First-principles data

N2H4 + O → NH2NH + OH reaction with all species adsorbed on Ru(10-11) by harmonic transition-state theory on r2SCAN+rVV10//rev-vdW-DF2 (remark: the same calculation in rev-vdW-DF2 missed its lab check on barriers; the barrier may be too low, as DFT didn't follow the whole path) => log10 of the forward rate constant in s⁻¹ at 200 °C, per site at unit coverages 7.6, log10 of the forward rate constant in s⁻¹ at 300 °C, per site at unit coverages 8.5, log10 of the forward rate constant in s⁻¹ at 400 °C, per site at unit coverages 9.1, log10 of the site-normalized backward rate constant in s⁻¹ at unit coverages, 300 °C 5.0
HCOO* → CO2* + H* on Mo(321) by harmonic transition-state theory on optB88-vdW//rev-vdW-DF2 (remark: the same calculation in rev-vdW-DF2 missed its lab check on barriers) => log10 of the forward rate constant in s⁻¹ at 200 °C 5.0, log10 of the forward rate constant in s⁻¹ at 300 °C 6.4, log10 of the forward rate constant in s⁻¹ at 400 °C 7.3, log10 of the site-normalized backward rate constant in s⁻¹ at unit coverages, 300 °C 2.5